ωB97M-V/C-PCM//B3LYP-D4 run on oxidative attack of H₂O₂ on the In–P bond of the In(OH)₂(H₂O)–PH₂ cluster model of InP in water, explicit solvation by 2 extra waters, 1 molar etchant, oxidation in more than one elementary step (remark: this method missed its lab check; includes the metal's uptake of water; the metal may hold too few waters) finished: Gibbs energy of the fourth intermediate relative to the separated reactants (with the bond whole and a new group other than water on the metal after the oxidant has split, 25 °C) = -318.4 kJ/mol, relative Gibbs free energy of TS5 (2 H transfers, 25 °C, separated reactants = 0) = -300.4 kJ mol⁻¹, Gibbs energy of the fifth intermediate relative to the separated reactants (with the bond whole and a new group other than water on the metal after the oxidant has split, 25 °C) = -326.2 kJ/mol, Gibbs energy of the sixth transition state relative to the separated reactants (In-P breaks and H transfer, 25 °C) = -290.7 kJ/mol, relative free energy of the product complex (PC) at 25 °C, with the sum of the isolated reactants set to zero = -437.2 kJ mol⁻¹
ωB97M-V/C-PCM//B3LYP-D4 run on reaction of H₃PO₄ with Hf(OH)₃–OHf(OH)₃ (model compound for HfO₂) that cleaves the Hf–O linkage in aqueous solution, 2 additional explicit water molecules, 1 M etchant, pathway in which the metal first binds the incoming group (remark: this method missed its lab check; includes the metal's uptake of water; the metal may hold too few waters; forms with a further bridge, which can be much lower, were left out) finished: Gibbs energy of the fourth intermediate relative to the separated reactants, with the bond whole and a new group other than water on the metal, 25 °C = -184.2 kJ mol⁻¹, Gibbs energy at 25 °C of the fifth transition state, in which the hafnium–oxygen bond breaks, measured from the separate reactants = -130.0 kJ mol⁻¹, relative free energy of the product complex (PC) at 25 °C, with the sum of the isolated reactants set to zero = -128.1 kJ mol⁻¹